Computed values

Within r2SCAN meta-GGA, C-doped Au Σ5 (210)[001] symmetric tilt grain boundary (fcc) (most stable interstitial segregation site, A = 0.76 nm² per solute atom) (remark: this method missed its lab check) is found to have a ΔE$_{seg}$ from a bulk Au interstitial site (negative = attractive) of -0.70 eV.